Simulation summary

formula	symmetry	method	remark	top zone-centre optical mode [cm⁻¹]
Zr₂MoPd	Fm3̄m	DFT (LDA)	without LO-TO splitting	204